DFT results

At the HSE06 level, Mn on Ga's site in beta-Ga2O3 (C2/m) (charge +1, spin 3/2, on the Ga site with 6 O at a mean 2.00 Å, about Cs symmetry, nucleus: Mn with 6 O at 1.87 to 1.97 Å, part of the defect and with the most spin) (remark: not checked against measurements) shows a nuclear quadrupole coupling constant of ⁵⁵Mn of 8.94 MHz and an asymmetry parameter of the electric-field-gradient (EFG) tensor of 0.85.
According to r2SCAN on HSE06 geometries, Mn on Zn's site in wurtzite ZnO (P63mc) (charge +1, spin 2, about Cs symmetry, nucleus: Mn with 4 O at 1.88 to 1.94 Å, part of the defect and with the most spin) (remark: not checked against measurements) has a nuclear quadrupole coupling constant of ⁵⁵Mn of -46.9 MHz.